compound & space group & case & method & remark & result \\
\hline
single Cl-for-O substitution in an amorphous oxide with cation composition In:Ga:Zn = 1:2:1 & - & charge +1, as a chloride ion, with Cl bonded to Zn at 2.40 Å, In at 2.52 Å, In at 2.53 Å, Ga at 2.63 Å & r2SCAN meta-GGA & a learned potential made the glass & harmonic wavenumber of the highest localised defect vibration (host immobilised) 313 cm^-1; q_Bader of that Cl -0.67 e \\
Si(100)-(2×1):Cl with Cl–Si–Si–Cl dimers & - & surface Si atom (bonded to Cl and 2 Si, and to N of the adsorbate; 1.5 Å below the adsorbate-free surface's top heavy atom) beside reacted NF3 (split into N (on Si) and 3 × F (on Si)), adsorption density 0.85 nm⁻² & r2SCAN+rVV10 & other products may be lower & Si-Cl bond distance 2.05 angstrom; d_min(Si–Si) 2.37 angstrom; upper end of the Si–Si bond-length range 2.43 angstrom; surface–adsorbate Si–N bond length 1.67 angstrom \\
O vacancy near the HfO2/SiO2/Si0.75Ge0.25(001) interface (Si0.75Ge0.25 strained to Si) & - & 0.3 Å into the Si0.75Ge0.25 from interface 1, the upper (001) face of Si0.75Ge0.25 against SiO2, total charge +1, reaction: Si-H-Si → Si-Si + H on a nearby anion & HSE06 + transition-state theory with a kT/h prefactor & one path at one site in one model; not checked against measurements & log10 of the zero-point-energy-corrected forward reaction frequency in Hz (s⁻¹) at 125 °C -14.4; log10 of the zero-point-energy-corrected forward reaction frequency in Hz (s⁻¹) at 400 °C -3.0 \\
amorphous In-Ga-Zn oxide (In:Ga:Zn = 2:1:1) & - & O atom (bonded to 3 In; 3.20 Å from the defect) at an O vacancy holding one H (charge +1; as H on metal; the missing O was bonded to 3 In and 1 Zn; nearest metals Zn at 1.9 Å, In at 2.1 Å, In at 2.5 Å, In at 2.6 Å and Zn at 3.5 Å) & r2SCAN meta-GGA & not checked against measurements; a learned potential made the glass; without the cell's charged background, about 0.2 eV higher per unit of positive charge; with the core hole its sign may differ & initial-state O 1s binding energy relative to the average for oxygen in the defect-free film -0.28 eV; initial-state contribution to the O 1s binding energy shift, referenced to the same atom with no defect present 0.15 eV \\
amorphous indium gallium zinc oxide with an atomic ratio of In:Ga:Zn = 4:2:3 & - & O atom (bonded to 2 In and 2 Zn; 2.77 Å from the defect) at interstitial H (charge -1; as H on metal; nearest metals In at 1.8 Å, Zn at 2.3 Å, In at 2.8 Å, Zn at 3.0 Å and Zn at 3.1 Å) & LAK on r2SCAN geometries & such values missed their lab check; a learned potential made the glass; usually not the lowest form at this charge; the sign means little, as η is near 1 & ¹⁷O quadrupolar coupling constant C_Q 1.63 MHz \\
gaseous ReI4 & - & name: rhenium tetraiodide & ωB97M-V//ωB97X-D3(BJ) & - & energy change on structural relaxation of the cation after vertical ionization -0.31 eV; energy change of the anion on relaxation from the neutral geometry -0.94 eV \\
AlSb & F-43m, no. 216 & arsenic replacing aluminum (AsAl), zero net charge & r2SCAN meta-GGA & - & dNN(As–Sb) 2.78 angstrom; radial force constant of the shortest As–Sb pair 3.8 eV/Å²; 2nd to 4th shortest As–Sb interatomic distance 2.80 angstrom; As–Sb stretching force constant for the 2nd to 4th nearest Sb atoms 3.3 eV/Å² \\
O(ads) on Ru(0001) predosed with O to 13.8 atoms per nm² & - & cell cross-section 1.02 nm^2 & optB88-vdW//rev-vdW-DF2 & the same calculation in rev-vdW-DF2 missed its lab check on clean surfaces & formation energy ΔEf with respect to gaseous H2O and H2 1.08 eV; weakening of adsorption relative to the clean surface (positive if weaker) 1.77 eV \\